Simulation summary

formula, space group, system, method, remark, result
BaTe3O8, C2/c, holes, HSE06 + spin-orbit coupling, -, Seebeck coefficient at 300 K (doping 1e+18 per cm³) 661 μV/K; Seebeck coefficient at 300 K (doping 1e+19 per cm³) 463 μV/K; Seebeck coefficient at 300 K (doping 1e+20 per cm³) 270 μV/K; Seebeck coefficient at 300 K (doping 1e+21 per cm³) 101 μV/K
monoclinic CaAl2O4, "P21/c, #14", electrons as charge carriers, HSE06 + spin-orbit coupling, -, Seebeck coefficient at 300 K (doping 1e+18 per cm³) -383 μV/K; Seebeck coefficient at 300 K (doping 1e+19 per cm³) -194 μV/K; Seebeck coefficient at 300 K (doping 1e+20 per cm³) -59 μV/K
tetragonal Ag2HgGeS4, "I-42m, #121", valence-band holes, r2SCAN + spin-orbit coupling, "The undoped crystal's own electrons and holes change the coefficient by 10 μV/K or more up to 10¹⁸ per cm³ at 600 K and up to 10¹⁹ at 900 K, and the second set's often at heavier doping and lower temperature too. Those values, of which some even have their sign reversed, hang on the gap, and on giving electrons and holes the same relaxation time. r2SCAN usually makes a gap too narrow. HSE06 gives these bands a gap of 1.22 eV", Seebeck coefficient at 300 K (doping 1e+18 per cm³) 592 μV/K; Seebeck coefficient at 300 K (doping 1e+19 per cm³) 399 μV/K; Seebeck coefficient at 300 K (doping 1e+20 per cm³) 228 μV/K; Seebeck coefficient at 300 K (doping 1e+21 per cm³) 93 μV/K
Sr2ZnWO6, P21/c, holes, r2SCAN + spin-orbit coupling, -, Seebeck coefficient at 300 K (doping 1e+18 per cm³) 662 μV/K; Seebeck coefficient at 300 K (doping 1e+19 per cm³) 466 μV/K; Seebeck coefficient at 300 K (doping 1e+20 per cm³) 285 μV/K; Seebeck coefficient at 300 K (doping 1e+21 per cm³) 134 μV/K
hexagonal CaCdSn, "P-62m, #189", electrons as charge carriers, HSE06 + spin-orbit coupling, -, Seebeck coefficient at 300 K (doping 1e+18 per cm³) -78 μV/K; Seebeck coefficient at 300 K (doping 1e+19 per cm³) -78 μV/K; Seebeck coefficient at 300 K (doping 1e+20 per cm³) -76 μV/K; Seebeck coefficient at 300 K (doping 1e+21 per cm³) -31 μV/K
La3YSc4O12, Pm, electrons, r2SCAN + spin-orbit coupling, -, Seebeck coefficient at 300 K (doping 1e+18 per cm³) -566 μV/K; Seebeck coefficient at 300 K (doping 1e+19 per cm³) -370 μV/K; Seebeck coefficient at 300 K (doping 1e+20 per cm³) -186 μV/K; Seebeck coefficient at 300 K (doping 1e+21 per cm³) -69 μV/K
Cu3PO4, P-43m, holes, r2SCAN + spin-orbit coupling, "The undoped crystal's own electrons and holes change the coefficient by 10 μV/K or more up to 10²¹ per cm³ at 300 K, up to 10²¹ at 600 K and up to 10²¹ at 900 K, and the second set's often at heavier doping and lower temperature too. Those values, of which some even have their sign reversed, hang on the overlap, and on giving electrons and holes the same relaxation time. r2SCAN can close a real gap. HSE06 gives these bands a gap of 1.15 eV", Seebeck coefficient at 300 K (doping 1e+18 per cm³) 11 μV/K; Seebeck coefficient at 300 K (doping 1e+19 per cm³) 11 μV/K; Seebeck coefficient at 300 K (doping 1e+20 per cm³) 15 μV/K; Seebeck coefficient at 300 K (doping 1e+21 per cm³) 35 μV/K
monoclinic AgGa(SO4)2, "C2/m, #12", electrons as charge carriers, HSE06 + spin-orbit coupling, -, Seebeck coefficient at 300 K (doping 1e+18 per cm³) -400 μV/K; Seebeck coefficient at 300 K (doping 1e+19 per cm³) -210 μV/K; Seebeck coefficient at 300 K (doping 1e+20 per cm³) -67 μV/K
SrAgAsO4, Cmcm, electrons, HSE06 + spin-orbit coupling, -, Seebeck coefficient at 300 K (doping 1e+18 per cm³) -372 μV/K; Seebeck coefficient at 300 K (doping 1e+19 per cm³) -185 μV/K; Seebeck coefficient at 300 K (doping 1e+20 per cm³) -55 μV/K
tetragonal Ba8Bi4OF2, "I4/mmm, #139", electrons as charge carriers, HSE06 + spin-orbit coupling, -, Seebeck coefficient at 300 K (doping 1e+18 per cm³) -439 μV/K; Seebeck coefficient at 300 K (doping 1e+19 per cm³) -242 μV/K; Seebeck coefficient at 300 K (doping 1e+20 per cm³) -76 μV/K
orthorhombic BaZrO3, "Imma, #74", electrons as charge carriers, HSE06 + spin-orbit coupling, -, Seebeck coefficient at 300 K (doping 1e+18 per cm³) -518 μV/K; Seebeck coefficient at 300 K (doping 1e+19 per cm³) -323 μV/K; Seebeck coefficient at 300 K (doping 1e+20 per cm³) -153 μV/K; Seebeck coefficient at 300 K (doping 1e+21 per cm³) -48 μV/K
Ba2LuNbO6, Fm-3m, electrons, HSE06 + spin-orbit coupling, -, Seebeck coefficient at 300 K (doping 1e+18 per cm³) -642 μV/K; Seebeck coefficient at 300 K (doping 1e+19 per cm³) -445 μV/K; Seebeck coefficient at 300 K (doping 1e+20 per cm³) -255 μV/K; Seebeck coefficient at 300 K (doping 1e+21 per cm³) -89 μV/K